r2SCAN run on wurtzite MgSe, -0.75% uniaxial strain along [11-20] finished: hole conductivity effective mass (directional harmonic mean) = 0.624 m_0, E_strained − E_unstrained = 0.238 meV per atom, σ_uniaxial (tensile > 0) = -0.372 GPa
MACE-MPA-0 (machine-learned potential) run on UPt2In intermetallic in Fm-3m (remark: not the ground state) finished: K0 = 124 GPa
HISS run on MoAgCl6 (molybdenum silver chloride) in R-3, +2% uniaxial strain along [1-100], other dimensions held finished: magnetic moment = 0.12 Bohr magnetons per atom
HSE12 run on GeH3BCl5NSi in P21/m finished: calculated minimum vertical band gap = 7.046 eV
LDA run on Rb2LaInO4 (rubidium lanthanum indium oxide) in P2/m finished: calculated VBM–CBM gap = 1.65 eV
r²SCAN+SOC run on Lu2Br5 (lutetium bromide) in P21/m, +3% uniaxial strain along [010] (remark: doubtful: the average over energy may be far from the value at the Fermi level itself, and can even change the other way) finished: D(E) averaged from about 0.4 eV below to about 0.4 eV above EF = 0.369 states/eV per atom
r2SCAN run on IrPtCo3Al5 in P4mm finished: calculated VBM–CBM gap = 0.00 eV
HSE03 run on Ba6MgAg intermetallic in I4/mmm finished: elastic tensor component C33 = 17.86 GPa, elastic tensor component C44 = 8.79 GPa, ν_VRH = 0.217, longitudinal acoustic velocity (polycrystalline average) = 2.382 km/s, isotropic aggregate VS = 1.433 km/s, Debye temperature (elastic) = 125.7 K
GAM run on Mg3Cd3S4Se2 in P3m1, -3% biaxial strain in the (0001) plane finished: volume per atom = 25.4 Å^3/atom
r2SCAN run on SrAu2BiF8 in P-1 finished: formation energy = -2.18 eV atom⁻¹
PBEsol run on MgPb4S5 in R-3m finished: calculated VBM–CBM gap = 0.16 eV
PBEsol+SOC run on ThSi2-type BaGe2 in I41/amd finished: formation energy = -0.57 eV atom⁻¹
HSE06 run on Sn3VSe3Te5 in P3m1, on the lattice of Mo3VSe3Te5 finished: magnetic moment = 0.12 Bohr magnetons per atom
PBEsol run on Cd2ZnS2Se in P3m1, at 6 GPa finished: lowest q = 0 optical phonon frequency ν_opt (minus sign if imaginary) = 23.26 cm⁻¹
PBEsol+DMFT run on TiNi4Au intermetallic in F-43m, at 10 GPa finished: largest long-lived d-shell local moment in the paramagnetic state = 0.102 μB, largest instantaneous d-shell magnetic moment = 1.622 μB, quasiparticle mass enhancement = 1.534
r2SCAN run on Zr2Si (zirconium silicide) in I4/mcm, +1.5% uniaxial strain along [001] finished: lattice parameter a = 6.608 angstrom, unit-cell parameter c = 5.371 angstrom, calculated density = 5.962 g/cm³, mean NN distance = 2.782 angstrom, distance from silicon to the closest atom in its first coordination shell = 2.686 angstrom, maximum distance from Si to its first-shell neighbors = 2.830 angstrom; vs measured: unstrained Zr2Si (C16 tetragonal, I4/mcm): density = 5.96 g/cm³; unstrained Zr2Si (CuAl2 type (C16), I4/mcm): a = 6.612, c = 5.294 Å (X-ray diffraction)
PET-OMat-S (machine-learned potential) run on PbSn2Se3 (lead tin selenide) in Immm, +1.5% biaxial strain in the (001) plane finished: E_strained − E_unstrained = 3.110 meV per atom, mean in-plane stress σ∥ (positive = tensile) = 1.151 GPa
PET-OMat-S (machine-learned potential) run on Mn2FeCoNi2 intermetallic in P3m1 (remark: without LO-TO splitting) finished: top zone-centre optical mode = 264 cm⁻¹
WC run on Ca3Au2Zn2Sb4 in P-3m1, +2.4% biaxial strain in the (0001) plane finished: D(E) averaged from about 0.4 eV below to about 0.4 eV above EF = 0.135 states/eV per atom
PBEsol+D3 run on Ag2ZnSnSe3Te in Cm finished: calculated VBM–CBM gap = 0.00 eV
HSEsol run on W2V2Se3Te5 in P3m1 finished: magnetic moment = 0.17 Bohr magnetons per atom
sX-LDA run on Mg2InSbO6 in R3, +2% uniaxial strain along [0001] finished: onset energy of strong light absorption (abs. coeff. 10/μm) = 4.682 eV, reflectance R at λ = 589 nm = 9.292 %, n(589 nm) = 1.877, imaginary part of the refractive index at 589 nm = 0.000, n(193 nm) = 2.025, imaginary part of the refractive index at 193 nm = 0.519
PBEsol run on Rh2O3(II)-type Fe2O3 in Pbcn finished: D(E) averaged from about 0.4 eV below to about 0.4 eV above EF = 0.798 states/eV per atom, spin polarisation near the Fermi level = -81.98 %, maximum site-projected spin moment = 0.945 μB; vs measured: Fe2O3 (α, corundum, R-3c): ordered moment = 5 μB (for Fe, approximate, neutron diffraction)
r2SCAN run on SrCaZr2O6 (strontium calcium zirconium oxide) in P4/mmm (remark: doubtful) finished: hole conductivity effective mass (directional harmonic mean) = 1.283 m_0